{"formula": "BaMg₂AgIn", "sg": "I4mm, no. 107", "case": "neutral O in an interstitial position (Oᵢ), supercell of 45 atoms", "xc": "HSE06", "density of states within about 0.4 eV of the Fermi energy [states/eV per atom]": 0.572}
{"formula": "VW₃Rh₈", "sg": "C2/m, no. 12", "xc": "r2SCAN", "density of states within about 0.4 eV of the Fermi energy [states/eV per atom]": 0.801}
{"formula": "Nb₈As₃P₅", "sg": "Pmm2, no. 25", "xc": "PBEsol", "density of states within about 0.4 eV of the Fermi energy [states/eV per atom]": 0.279}
{"formula": "Hf₂Zr₃Sb₃", "sg": "P6₃/mcm, no. 193", "case": "neutral H in an interstitial position (Hᵢ), supercell of 32 atoms", "xc": "r2SCAN+D3(BJ)-ATM", "density of states within about 0.4 eV of the Fermi energy [states/eV per atom]": 0.695}
{"formula": "MgPt2In", "sg": "P4/mmm", "case": "Pb substituting for In, 1 in 8", "xc": "r2SCAN", "density of states within about 0.4 eV of the Fermi energy [states/eV per atom]": 0.304}
{"formula": "rock-salt CrN", "sg": "Fm3̄m, no. 225", "case": "Na substituting for Cr (Na_Cr), substituted fraction x = 1/16", "xc": "BEEF-vdW", "remark": "not the ground state", "density of states within about 0.4 eV of the Fermi energy [states/eV per atom]": 0.814, "electron spin polarization in an energy window around EF [%]": 58.96, "largest atomic spin magnetic moment [Bohr magnetons]": 2.329}
{"formula": "PtNiGe₂", "sg": "P2₁/m, no. 11", "xc": "r2SCAN", "density of states within about 0.4 eV of the Fermi energy [states/eV per atom]": 0.335}
{"formula": "ScNi₄As₂", "sg": "P4₂/mnm, no. 136", "xc": "HISS", "density of states within about 0.4 eV of the Fermi energy [states/eV per atom]": 0.456}
{"formula": "PdAu₃Cu₂In₃", "sg": "P6̄2m, no. 189", "case": "neutral Au antisite on the In site (Au_In), supercell of 27 atoms", "xc": "HSE06", "density of states within about 0.4 eV of the Fermi energy [states/eV per atom]": 0.276}
{"formula": "Sr₂Pd₄PAs₃", "sg": "P4̄m2, no. 115", "xc": "PBEsol", "density of states within about 0.4 eV of the Fermi energy [states/eV per atom]": 0.493}
{"formula": "Fe3Ge", "sg": "Fm-3m", "case": "Pt substituting for Fe (next to 8 Fe), 8.33% Pt", "xc": "r2SCAN", "density of states within about 0.4 eV of the Fermi energy [states/eV per atom]": 0.865, "electron spin polarization in an energy window around EF [%]": -58.02, "M_tot per cell [Bohr magnetons]": 27.1, "largest atomic spin magnetic moment [Bohr magnetons]": 2.704}
{"formula": "YB", "sg": "R3̄m, no. 166", "case": "Cl substituting for B (Cl_B), substituted fraction x = 1/14", "xc": "PBEsol", "remark": "doubtful: this method may have relaxed the cell to another structure than the given one", "density of states within about 0.4 eV of the Fermi energy [states/eV per atom]": 0.650}
{"formula": "BaGa2Si2", "sg": "Cmcm", "case": "neutral Ga vacancy, 30-atom cell", "xc": "HISS", "density of states within about 0.4 eV of the Fermi energy [states/eV per atom]": 0.192}
{"formula": "In₂CuAu₃Sn₃", "sg": "P3m1, no. 156", "case": "neutral Au antisite on the In site (Au_In) (4-fold site), supercell of 36 atoms", "xc": "r2SCAN", "density of states within about 0.4 eV of the Fermi energy [states/eV per atom]": 0.345}
{"formula": "Zr₅Ru", "sg": "P4/mmm, no. 123", "case": "Y substituting for Zr (Y_Zr) (site 3 of 3), substituted fraction x = 1/20", "xc": "r2SCAN+SOC", "density of states within about 0.4 eV of the Fermi energy [states/eV per atom]": 1.081}
{"formula": "Sc₅S₆", "sg": "C2/m, no. 12", "case": "Y substituting for Sc (Y_Sc) (site 3 of 3), substituted fraction x = 1/15", "xc": "r2SCAN", "density of states within about 0.4 eV of the Fermi energy [states/eV per atom]": 0.393}